Computed values

Within HSE, the point defect Ta_i in c-boron nitride (remark: the guest may have taken a host atom's site) is found to have a nearest-neighbour Ta–N distance, charge state +5 of 1.82 angstrom, a nearest-neighbour Ta–N distance, charge state +4 of 1.83 angstrom and a nearest-neighbour Ta–N distance, charge state +1 of 1.84 angstrom.